Within PBEsol on HSE06 geometries, a complex of a C atom occupying a N lattice site and the N vacancy in cubic BN (charge -1, spin 1/2, about Cs symmetry, nucleus: B with 3 N at 1.53 to 1.64 Å, 2.62 Å from the atom with the most spin, mean of 2 alike) is found to have an isotropic component of the boron-11 hyperfine interaction of 107 MHz, a b(¹¹B) (A∥ = a + 2b) of 11.8 MHz, a boron-11 quadrupole coupling constant (QCC) of -0.65 MHz and a net spin within the atom's Voronoi cell of 0.167 electrons.